First-principles data

1. Ta2NbMoB4 (space group Amm2): HISS density of states within about 0.4 eV of the Fermi energy 0.247 states/eV per atom
2. CsPdF6 (cesium palladium fluoride) (space group R-3m, No. 166), substitutional copper on the palladium site (CuPd), 1 out of 8: r2SCAN meta-GGA density of states within about 0.4 eV of the Fermi energy 0.575 states/eV per atom, near-E_F spin polarization -55.06 %, total magnetization of the cell 7 μB, maximum site-projected spin moment 0.416 μB
3. Cs2NbClI5 (space group I4mm, No. 107), substitutional potassium on the cesium site (KCs), with 25% potassium: HSE06 hybrid DFT density of states within about 0.4 eV of the Fermi energy 0.332 states/eV per atom
4. Ti2Sn (space group Cmcm), Ga substituting for Sn, 1 in 12: r2SCAN meta-GGA density of states within about 0.4 eV of the Fermi energy 1.016 states/eV per atom
5. intermetallic V2Pt3 (space group I4/mmm, No. 139): HSE06 hybrid DFT density of states within about 0.4 eV of the Fermi energy 0.512 states/eV per atom
6. intermetallic Ca4Au3Bi (space group R-3m, No. 166): r²SCAN+D3(BJ) density of states within about 0.4 eV of the Fermi energy 0.456 states/eV per atom
7. PtNi2B (platinum nickel boride) (space group Cmcm, No. 63): DFT (PBEsol) density of states within about 0.4 eV of the Fermi energy 0.709 states/eV per atom, polycrystalline shear modulus in the Voigt-Reuss-Hill approximation 67.77 GPa, isotropic Young's modulus in the Voigt–Reuss–Hill (VRH) scheme 186.7 GPa, VRH Poisson's ratio 0.378, longitudinal wave velocity of the polycrystalline aggregate 5.153 km/s, polycrystalline transverse sound velocity 2.284 km/s
8. intermetallic CoPtNi2 (space group P4/mmm, No. 123): r2SCAN meta-GGA density of states within about 0.4 eV of the Fermi energy 0.910 states/eV per atom, near-E_F spin polarization -68.59 %, maximum site-projected spin moment 2.045 μB
9. ordered W0.75Mo0.25 (space group Fm-3m, No. 225), substitutional rhenium on the tungsten site (ReW) (next to 8 W), 1 out of 24: HSE06 hybrid DFT (remark: doubtful) density of states within about 0.4 eV of the Fermi energy 0.412 states/eV per atom
10. 6H-BaRuO3 (space group P63/mmc), Sr substituting for Ba (site 1 of 2), 1 in 6: r2SCAN meta-GGA density of states within about 0.4 eV of the Fermi energy 0.634 states/eV per atom
11. Hf3ZrTi4As4 (hafnium zirconium titanium arsenide) (space group Amm2, No. 38): DFT (PBEsol) density of states within about 0.4 eV of the Fermi energy 0.560 states/eV per atom, polycrystalline shear modulus in the Voigt-Reuss-Hill approximation 75.67 GPa, isotropic Young's modulus in the Voigt–Reuss–Hill (VRH) scheme 194.9 GPa, highest Gamma-point phonon wavenumber of the calculated cell 360.6 cm^-1, mixing energy relative to ZrTiAs and HfTiAs in the I4/mmm structure 0.375 meV atom⁻¹, VRH Poisson's ratio 0.288
12. intermetallic CoPt9Ni2 (space group P4/mmm, No. 123), neutral cobalt antisite on the nickel site (CoNi), 48-atom simulation cell: r2SCAN meta-GGA density of states within about 0.4 eV of the Fermi energy 1.027 states/eV per atom, near-E_F spin polarization -32.44 %, total magnetization of the cell 26.7 μB, maximum site-projected spin moment 2.296 μB
13. CaRhCu4 (space group F-43m), Ag substituting for Cu, 1 in 16: r2SCAN meta-GGA density of states within about 0.4 eV of the Fermi energy 0.386 states/eV per atom
14. intermetallic SrCa2Au (space group P4/mmm, No. 123), neutral vacant strontium site (VSr), 32-atom simulation cell: OFR2 density of states within about 0.4 eV of the Fermi energy 0.923 states/eV per atom
15. Mg2Rh5B2Ge (space group P4/mbm, No. 127): HISS density of states within about 0.4 eV of the Fermi energy 0.129 states/eV per atom
16. MoSi7C8 (space group I-4m2, No. 119), substitutional germanium on the silicon site (GeSi) (site 1 of 2), 1 out of 14: r2SCAN meta-GGA density of states within about 0.4 eV of the Fermi energy 0.069 states/eV per atom, near-E_F spin polarization 49.34 %, total magnetization of the cell 3.961 μB, maximum site-projected spin moment 1.100 μB